1. tetragonal magnesium cadmium telluride (MgCd4Te5) (I-4, no. 82): r²SCAN+rVV10 volume 34.4 Å³/atom